Computed values

1. CuAu3TeSe(11-20) surface in R3m, #160: r²SCAN+rVV10 γ_surf 0.2 J m-2
2. HgSnGeAs2(013) surface in Imma, #74: r²SCAN+rVV10 γ_surf 0.6 J m-2
3. ordered In0.25Al0.75P in P-43m, #215: r2SCAN volume per atom 22 A^3/atom
4. Cs5LuNi4O10 in I-4: r2SCAN volume per atom 19 A^3/atom